When thermally activated (plasma-free) ALD of CoSi2 on CoSi2(111) with Si termination, half-cycles in the order Co2(CO)8, SiH4 (doses: 10 Pa for 2 s then 100 Pa for 10 s, with 5 s purges) is calculated with a mean-field microkinetic model on r2SCAN+rVV10//rev-vdW-DF2 (worse than guessing on published processes) (remark: this model missed its lab check; growth from the precursor alone may be false; the model has no sink for the precursor's carbon, so any that stays limits growth; self-limited growth, with solid SiC favoured), the net per-cycle Co growth at 200 °C is 1.4 atoms/nm² and the net per-cycle Si growth at 200 °C is 2.8 atoms/nm².